DFT results

monoclinic TaCsOBr2Cl2 (C2) / r2SCAN (remark: doubtful: two programs disagree under PBEsol) / unit-cell parameter a: 12.94 Å